Computed values

Boltzmann equation in the hybrid HSE06 run on NiAsO3 (P-31m), temperature: 300 finished: mean relative phonon linewidth at 300 K (BTE, HSE06) = 1.50 %, coherence (tunnelling) conductivity normalised to total κ_L at 300 K (HSE06 + BTE) = 1.00 %
Boltzmann equation in the hybrid HSE06 run on rhombohedral Sr3B2O6 (R-3c, no. 167), temperature: 300 finished: mean relative phonon linewidth at 300 K (BTE, HSE06) = 8.46 %
Boltzmann equation in the hybrid HSE06 run on orthorhombic SnCr2TeO8 (Cmmm, no. 65), temperature: 300 finished: mean relative phonon linewidth at 300 K (BTE, HSE06) = 0.60 %, coherence (tunnelling) conductivity normalised to total κ_L at 300 K (HSE06 + BTE) = 1.00 %
Boltzmann equation in the hybrid HSE06 run on monoclinic MoAlO3 (P21/m, no. 11), temperature: 300 finished: mean relative phonon linewidth at 300 K (BTE, HSE06) = 0.88 %, coherence (tunnelling) conductivity normalised to total κ_L at 300 K (HSE06 + BTE) = 1.08 %
Boltzmann equation in the hybrid HSE06 run on orthorhombic Ag2BaGeS4 (I222, no. 23), temperature: 300 finished: mean relative phonon linewidth at 300 K (BTE, HSE06) = 8.29 %
Boltzmann equation in the hybrid HSE06 run on rhombohedral NiZn2SeO6 (R3, no. 146), temperature: 300, grain: 20 finished: mean relative phonon linewidth at 300 K (BTE, HSE06) = 2.38 %, coherence (tunnelling) conductivity normalised to total κ_L at 300 K (HSE06 + BTE) = 6.86 %
Boltzmann equation in the hybrid HSE06 run on monoclinic RuCdO4 (P2/c, no. 13), temperature: 300 finished: mean relative phonon linewidth at 300 K (BTE, HSE06) = 2.68 %, coherence (tunnelling) conductivity normalised to total κ_L at 300 K (HSE06 + BTE) = 10.24 %
Boltzmann equation in the hybrid HSE06 run on β-V2Mn2O7 (C2/m, no. 12) finished: mean relative phonon linewidth at 300 K (BTE, HSE06) = 10.36 %
Boltzmann equation in the hybrid HSE06 run on CaCu3O4 (Pm-3n), temperature: 300 finished: mean relative phonon linewidth at 300 K (BTE, HSE06) = 1.30 %
Boltzmann equation in the hybrid HSE06 run on triclinic V2CuO6 (P-1, no. 2), temperature: 300 finished: mean relative phonon linewidth at 300 K (BTE, HSE06) = 3.15 %, coherence (tunnelling) conductivity normalised to total κ_L at 300 K (HSE06 + BTE) = 10.24 %
Boltzmann equation in the hybrid HSE06 run on monoclinic V3InO9 (C2/c, no. 15) finished: mean relative phonon linewidth at 300 K (BTE, HSE06) = 18.64 %
Boltzmann equation in the hybrid HSE06 run on Cu2CoSiO5 (C2/c), temperature: 300, grain: 50 finished: mean relative phonon linewidth at 300 K (BTE, HSE06) = 4.67 %, coherence (tunnelling) conductivity normalised to total κ_L at 300 K (HSE06 + BTE) = 28.37 %